Relaxed structures from a DFT study of CHF3 adsorbed on bare bixbyite Y2O3(111)

They can include metastable forms and reference structures, such as a clean host or a free molecule. Learned potentials proposed many of the starting structures, and made any amorphous part.

A slab (CF3HO72Y48), relaxed in r2SCAN+rVV10 with the first 40 atoms held:
125
Lattice="14.9658 0 0 -7.4829 12.9608 0 0 0 25" pbc="T T F"
O -0.028 6.558 5
O -1.793 9.699 5
O 1.81 9.658 5.001
O 3.585 6.307 5.317
O -3.818 6.697 5.316
O 0.222 12.912 5.317
O 9.199 3.11 5.449
O 7.665 6.412 5.45
O 10.955 0.029 5.457
O 5.573 3.434 5.451
O 2.027 3.454 5.459
O 9.457 9.473 5.458
Y 7.277 2.026 5.811
Y 9.565 5.29 5.811
Y 5.596 5.64 5.811
Y -0.003 8.639 5.75
Y -1.866 5.791 5.893
Y 3.393 8.45 5.894
Y -1.538 11.675 5.894
Y 11.103 2.109 6.04
Y 3.754 2.286 6.041
Y 1.62 5.535 6.039
Y 7.582 8.562 6.041
Y -3.504 8.785 6.039
Y 1.873 11.597 6.039
Y 0.318 2.337 6.259
Y -5.621 11.512 6.259
Y 5.294 12.068 6.259
O 1.976 0.774 6.368
O 13.301 1.325 6.368
O 7.161 10.857 6.368
O 5.379 0.816 6.641
O 11.563 4.25 6.64
O 5.496 7.889 6.642
O -0.355 4.382 6.806
O 3.86 10.463 6.805
O -3.515 11.072 6.805
O -1.696 7.598 7.076
O 1.743 7.694 7.076
O -0.058 10.624 7.076
O 7.549 2.284 7.976
O 5.677 5.274 7.978
O 9.207 5.402 7.977
O 10.997 1.898 8.214
O 3.623 2.484 8.215
O 7.82 8.574 8.213
O 0.29 2.112 8.44
O 2.006 5.131 8.359
O -4.049 8.654 8.358
O -5.803 11.65 8.438
O 2.032 12.134 8.356
O 5.502 12.156 8.438
Y 2.134 0.875 8.837
Y 5.577 1.338 8.812
Y 13.136 1.41 8.839
Y 11.012 4.16 8.809
Y 5.851 7.453 8.806
Y 7.171 10.671 8.824
Y -0.002 4.321 9.018
Y 7.478 4.319 9.015
Y -3.743 10.799 9.017
Y 3.73 10.797 9.017
Y 9.105 1.182 9.217
Y 3.946 4.476 9.226
Y 1.828 7.233 9.204
Y 9.384 7.298 9.225
Y -2.14 7.762 9.201
Y 0.307 10.927 9.207
O -0.292 6.53 9.601
O 1.975 9.442 9.606
O -1.69 9.947 9.593
O -2.011 3.508 9.678
O 5.446 9.464 9.665
O -3.444 12.945 9.679
O 7.141 0.065 9.823
O 11.336 6.152 9.821
O 3.966 6.74 9.823
O 5.752 3.237 10.055
O 9.277 3.368 10.05
O 7.406 6.356 10.055
O 13.224 0.936 10.966
O 1.682 1.031 10.965
O 7.532 10.978 10.955
O 0.35 4.255 11.232
O -3.975 10.529 11.23
O 3.62 11.133 11.233
O 9.466 0.756 11.374
O 3.396 4.385 11.395
O 9.583 7.821 11.394
O 0.308 10.739 11.645
O 1.664 7.317 11.683
O -1.981 7.863 11.668
Y -0.32 6.303 11.78
Y 2.183 9.536 11.805
Y -1.865 10.087 11.774
Y 7.389 0.068 11.998
Y -1.625 3.104 11.993
Y 11.208 6.351 11.994
Y 3.859 6.527 11.995
Y 5.614 9.992 11.952
Y -3.986 12.811 11.997
Y 11.543 0.197 12.135
Y 1.858 2.842 12.142
Y 9.017 9.923 12.136
Y 9.36 3.001 12.216
Y 5.395 3.344 12.223
Y 7.683 6.609 12.222
Y 7.47 12.955 12.294
O 7.294 2.222 12.582
O -2.029 5.184 12.579
O 9.386 5.206 12.585
O 5.762 5.523 12.587
O 4.031 8.609 12.574
O -1.978 12.127 12.574
O 3.808 1.938 12.719
O 11.373 2.342 12.7
O 7.256 8.687 12.712
O 0.019 2.073 13.041
O -5.703 11.895 13.038
O 5.641 11.911 13.067
F 2.273 10.385 14.34
F 2.827 12.482 14.336
H 4.206 11.033 14.532
C 3.184 11.262 14.85
F 3.009 11.308 16.154

A slab (CF3HO72Y48), relaxed in r2SCAN+rVV10 with the first 40 atoms held:
125
Lattice="14.9658 0 0 -7.4829 12.9608 0 0 0 25" pbc="T T F"
O -0.028 6.558 5
O -1.793 9.699 5
O 1.81 9.658 5.001
O 3.585 6.307 5.317
O -3.818 6.697 5.316
O 0.222 12.912 5.317
O 9.199 3.11 5.449
O 7.665 6.412 5.45
O 10.955 0.029 5.457
O 5.573 3.434 5.451
O 2.027 3.454 5.459
O 9.457 9.473 5.458
Y 7.277 2.026 5.811
Y 9.565 5.29 5.811
Y 5.596 5.64 5.811
Y -0.003 8.639 5.75
Y -1.866 5.791 5.893
Y 3.393 8.45 5.894
Y -1.538 11.675 5.894
Y 11.103 2.109 6.04
Y 3.754 2.286 6.041
Y 1.62 5.535 6.039
Y 7.582 8.562 6.041
Y -3.504 8.785 6.039
Y 1.873 11.597 6.039
Y 0.318 2.337 6.259
Y -5.621 11.512 6.259
Y 5.294 12.068 6.259
O 1.976 0.774 6.368
O 13.301 1.325 6.368
O 7.161 10.857 6.368
O 5.379 0.816 6.641
O 11.563 4.25 6.64
O 5.496 7.889 6.642
O -0.355 4.382 6.806
O 3.86 10.463 6.805
O -3.515 11.072 6.805
O -1.696 7.598 7.076
O 1.743 7.694 7.076
O -0.058 10.624 7.076
O 7.554 2.279 7.978
O 5.677 5.273 7.978
O 9.207 5.396 7.976
O 10.996 1.896 8.215
O 3.625 2.485 8.213
O 7.817 8.576 8.214
O 0.289 2.111 8.438
O 2.006 5.128 8.358
O -4.048 8.654 8.356
O -5.802 11.648 8.438
O 2.03 12.133 8.359
O 5.502 12.156 8.44
Y 2.132 0.875 8.825
Y 5.579 1.341 8.806
Y 13.134 1.411 8.837
Y 11.013 4.161 8.811
Y 5.851 7.457 8.809
Y 7.171 10.671 8.839
Y -0.004 4.32 9.017
Y 7.48 4.317 9.015
Y -3.739 10.793 9.017
Y 3.735 10.799 9.018
Y 9.11 1.179 9.226
Y 3.947 4.478 9.225
Y 1.825 7.227 9.201
Y 9.383 7.294 9.217
Y -2.14 7.763 9.206
Y 0.299 10.928 9.204
O -0.293 6.524 9.594
O 1.968 9.444 9.601
O -1.688 9.95 9.606
O -2.012 3.506 9.679
O 5.444 9.465 9.678
O -3.442 12.945 9.665
O 7.139 0.065 9.822
O 11.333 6.152 9.822
O 3.964 6.742 9.821
O 5.752 3.236 10.055
O 9.28 3.363 10.055
O 7.404 6.35 10.051
O 13.226 0.942 10.965
O 1.686 1.035 10.955
O 7.537 10.985 10.966
O 0.346 4.254 11.23
O -3.974 10.53 11.234
O 3.617 11.137 11.232
O 9.464 0.748 11.395
O 3.395 4.389 11.394
O 9.572 7.82 11.374
O -1.978 7.858 11.646
O 1.657 7.314 11.668
O 0.308 10.744 11.683
Y -0.327 6.302 11.774
Y 2.178 9.532 11.78
Y -1.873 10.084 11.805
Y 7.377 0.078 11.995
Y -1.625 3.103 11.997
Y 11.206 6.365 11.998
Y 3.855 6.532 11.994
Y 5.601 10.002 11.993
Y -3.984 12.827 11.952
Y 11.57 0.188 12.142
Y 1.858 2.848 12.136
Y 9.017 9.899 12.134
Y 9.366 3 12.222
Y 5.395 3.349 12.222
Y 7.681 6.605 12.217
Y -7.478 12.953 12.294
O 7.295 2.229 12.587
O -2.037 5.184 12.574
O 9.388 5.206 12.582
O 5.758 5.526 12.585
O 4.001 8.612 12.579
O -1.994 12.147 12.574
O 3.808 1.94 12.712
O 11.377 2.329 12.719
O 7.244 8.679 12.7
O 0.027 2.075 13.038
O 5.672 11.942 13.041
O -5.659 11.89 13.067
F -4.745 9.158 14.329
F -2.652 9.73 14.34
H -4.181 11.077 14.539
C -3.869 10.075 14.85
F -3.823 9.891 16.153

A slab (CF3HO72Y48), relaxed in r2SCAN+rVV10 with the first 40 atoms held:
125
Lattice="14.9658 0 0 -7.4829 12.9608 0 0 0 25" pbc="T T F"
O -0.028 6.558 5
O -1.793 9.699 5
O 1.81 9.658 5.001
O 3.585 6.307 5.317
O -3.818 6.697 5.316
O 0.222 12.912 5.317
O 9.199 3.11 5.449
O 7.665 6.412 5.45
O 10.955 0.029 5.457
O 5.573 3.434 5.451
O 2.027 3.454 5.459
O 9.457 9.473 5.458
Y 7.277 2.026 5.811
Y 9.565 5.29 5.811
Y 5.596 5.64 5.811
Y -0.003 8.639 5.75
Y -1.866 5.791 5.893
Y 3.393 8.45 5.894
Y -1.538 11.675 5.894
Y 11.103 2.109 6.04
Y 3.754 2.286 6.041
Y 1.62 5.535 6.039
Y 7.582 8.562 6.041
Y -3.504 8.785 6.039
Y 1.873 11.597 6.039
Y 0.318 2.337 6.259
Y -5.621 11.512 6.259
Y 5.294 12.068 6.259
O 1.976 0.774 6.368
O 13.301 1.325 6.368
O 7.161 10.857 6.368
O 5.379 0.816 6.641
O 11.563 4.25 6.64
O 5.496 7.889 6.642
O -0.355 4.382 6.806
O 3.86 10.463 6.805
O -3.515 11.072 6.805
O -1.696 7.598 7.076
O 1.743 7.694 7.076
O -0.058 10.624 7.076
O 7.553 2.282 7.978
O 5.681 5.272 7.978
O 9.208 5.401 7.979
O 10.996 1.898 8.214
O 3.626 2.484 8.214
O 7.819 8.573 8.214
O 0.29 2.11 8.439
O 2.007 5.127 8.359
O -4.049 8.654 8.359
O -5.803 11.649 8.438
O 2.033 12.136 8.357
O 5.503 12.156 8.439
Y 2.135 0.876 8.835
Y 5.577 1.339 8.81
Y 13.134 1.412 8.834
Y 11.013 4.161 8.809
Y 5.849 7.454 8.809
Y 7.17 10.669 8.829
Y -0.002 4.32 9.019
Y 7.48 4.318 9.017
Y -3.744 10.798 9.018
Y 3.733 10.798 9.017
Y 9.109 1.181 9.225
Y 3.948 4.477 9.224
Y 1.828 7.228 9.205
Y 9.383 7.298 9.226
Y -2.14 7.761 9.201
Y 0.307 10.929 9.202
O -0.3 6.523 9.597
O 1.971 9.447 9.596
O -1.687 9.948 9.597
O -2.012 3.508 9.678
O 5.444 9.464 9.674
O -3.441 12.944 9.678
O 7.141 0.066 9.821
O 11.333 6.153 9.822
O 3.968 6.735 9.823
O 5.754 3.237 10.058
O 9.282 3.364 10.056
O 7.406 6.355 10.057
O 13.216 0.94 10.96
O 1.689 1.037 10.962
O 7.536 10.972 10.957
O 0.351 4.256 11.233
O -3.975 10.525 11.232
O 3.616 11.127 11.235
O 9.464 0.747 11.393
O 3.397 4.382 11.394
O 9.579 7.821 11.396
O 1.665 7.319 11.624
O -1.98 7.863 11.669
O 0.314 10.742 11.662
Y -0.317 6.303 11.778
Y 2.173 9.527 11.787
Y -1.866 10.085 11.778
Y 7.378 0.075 11.993
Y -1.626 3.103 11.995
Y 11.208 6.352 11.994
Y 3.843 6.513 12.001
Y 5.609 10.004 11.974
Y -3.985 12.812 11.996
Y 11.565 0.186 12.139
Y 1.86 2.845 12.146
Y 9.015 9.921 12.141
Y 9.365 2.998 12.223
Y 5.395 3.347 12.225
Y 7.681 6.61 12.223
Y 7.48 12.959 12.285
O 7.296 2.226 12.586
O -2.031 5.184 12.573
O 9.385 5.204 12.586
O 5.757 5.529 12.593
O 4.021 8.608 12.597
O -1.98 12.125 12.577
O 3.813 1.938 12.719
O 11.376 2.328 12.719
O 7.251 8.687 12.725
O 0.02 2.076 13.036
O -5.697 11.896 13.036
O 5.665 11.933 13.036
F 1.756 8.751 14.441
F 2.702 6.779 14.506
H 3.723 8.489 14.785
C 2.763 8.038 15.023
F 2.488 7.95 16.314
